- ordered W₀.₅Mo₀.₅S₂, point defect Mo_W× in a sheet, supercell size: 36 atoms: r²SCAN EA 4.31 eV